At the DD-PBE0 level, substitutional N at the O site in amorphous InGaZnO$_{4}$ quenched at 270 K/ps (mean over sites) (remark: a learned potential made the glass; not checked against measurements, and a related check on crystals missed) shows a (1-/1+) transition level below the conduction band of 1.28 eV and a (1-/1+) transition level above the valence band of 2.15 eV. At the HISS level, an interstitial O2 molecule in amorphous In-Zn oxide (In:Zn = 1:5) (at a site beside a void where it rests at charge 0 as a triplet O2 molecule, with O bonded to Zn at 2.27 Å, and O bonded to Zn at 2.34 Å, Zn at 2.50 Å) (remark: a learned potential made the glass; not checked against measurements, and a related check on crystals missed; one site in one model) shows a (2-/0) transition level below the conduction band of 1.27 eV, a (1-/0) acceptor level below the conduction band of 1.83 eV and a (2-/1-) double acceptor level below the conduction band of 0.71 eV. At the HSE06 level, the O-site N dopant in amorphous InGaZnO (In/Ga/Zn = 1/1/2) (at an O site originally bonded to Ga at 1.88 Å, Zn at 2.02 Å, Zn at 2.07 Å, Zn at 2.08 Å) (remark: a learned potential made the glass; not checked against measurements, and a related check on crystals missed; a single hole may be bound too weakly; one site in one model; may include the glass's own relaxation) shows a (0/1+) donor level below the conduction band of 1.58 eV and a (0/1+) donor level above the valence band of 1.00 eV. At the r2SCAN level, the O-site F dopant in amorphous InGaZnO (In/Ga/Zn = 2/3/1) (mean over sites) (remark: a learned potential made the glass; not checked against measurements; some of its traps are shallow in r2SCAN, and may ionise in a larger cell) shows a (1-/1+) transition level below the conduction band of -0.82 eV.